DFT results

At the ωB97M-V/SMD//B3LYP-D4 with no outer waters level, the aqueous conversion of [Ba(C2O4)(H2O)8] (tricapped trigonal prismatic, singlet, ligand bound by 1 carboxyl O) to [Ba(C2O4)(H2O)5] (pentagonal bipyramidal, singlet, ligand bound by 2 carboxyl O) (balanced by liquid water; ligand, in any protonation state: oxalate) (remark: not checked against measurements) shows a change in standard Gibbs free energy at 25 °C of -15.1 kJ mol⁻¹.

According to HSE, a vacancy of O next to a vacancy of O in β-Ga2O3 in C2/m (charge +1, spin 1/2, on the O site with 3 Ga at a mean 1.91 Å and the O site with 3 Ga at a mean 1.87 Å, about C1 symmetry, nucleus: O with 3 Ga at 1.85 to 1.95 Å, 1.9 Å from the atom with the most spin) (remark: this charge is never the stable one) has an oxygen-17 hyperfine interaction tensor eigenvalue closest to zero of -16.6 MHz, an intermediate-magnitude principal value of the ¹⁷O hyperfine tensor of -16.9 MHz, a largest-magnitude principal value of the ¹⁷O hyperfine tensor of -35.0 MHz and a core-polarization contribution to the ¹⁷O isotropic hyperfine coupling constant of 4.36 MHz.

According to DD-r2SCAN, Ga on Si's site next to Zn on Si's site in diamond cubic Si in Fd-3m (net spin 1 μB at charge 0 and 0 μB at charge -1) (remark: depends on the cell's size) has an ε(0/1−) − E_v of 0.22 eV and an E_c − ε(0/1−) of 0.92 eV.

According to ωB97M-V/SMD//B3LYP-D4, the fifth intermediate in the aqueous cleavage of the Si-N bond of Si(NH2)3-NH2 (a cluster model of silicon nitride) by H3PO4 with H3O⁺ (3 further explicit waters, etchant at 1 mol/L, its parts already together, associative path; at this point: adduct) has a Si(central)–N(leaving) Wiberg index of 0.49 and an intrinsic atomic orbital (IAO) charge of the departing nitrogen of -0.76 e.

According to r²SCAN, a Zn atom (bonded to 4 O at 1.96 to 2.08 Å) (the higher in coupling of 2 such) in a-In-Zn-O (cation ratio In:Zn = 1:3) (quenched structure 5, no defects) (remark: such values missed their lab check; a learned potential made the glass) has a ⁶⁷Zn quadrupole coupling constant (C_Q) of 21.0 MHz and an EFG asymmetry parameter η of 0.51.

According to HSE06 on r2SCAN geometries, an In atom (bonded to 7 O; to 6 O without the defect; 3.66 Å from the defect) at interstitial H (charge -1; as a hydroxyl; nearest metals Ga at 2.5 Å, In at 2.7 Å, In at 2.8 Å, In at 3.0 Å and In at 3.1 Å) in a-In-Ga-O (cation ratio In:Ga = 2:1) (remark: such values missed their lab check, which had only other elements; a learned potential made the glass; it may ionize in a larger cell; metals trap two of the electrons, and in HSE06 such forms are almost never as stable as charge +1; includes a lasting rearrangement of the glass) has a ¹¹⁵In quadrupole coupling C_Q (eQV_zz/h) of 165 MHz.

At the r2SCAN+rVV10 level, the band of the symmetric C-H stretch of CH3 bonded to Si (2 modes per cell) at the reacting site before the step O-H* + O-SiMe2(NMe2)* → (O)2SiMe2* + HNMe2 (earlier: SiMe2(NMe2)2 binds at O-H and loses NMe2 as HNMe2) on (0001)-oriented α-Al₂O₃ with a hydroxylated surface (15.3 bridging OH sites/nm²) (cell covering 1.4 square nanometres) (remark: not checked against measurements) shows an IR intensity per cell with the field normal to the surface of 6.1 km/mol.

According to HSE, a Mg atom occupying a Ge lattice site (MgGe) in alpha-quartz GeO₂ (net charge +2, spin quantum number 2, approx. C1 local symmetry) (remark: a lower, rearranged state exists; the ground state is unsure) has a summed spin population Σρ(Ge) of -0.04 electrons, a summed spin population Σρ(Mg) of -0.01 electrons and a summed spin population Σρ(O) of 4.05 electrons.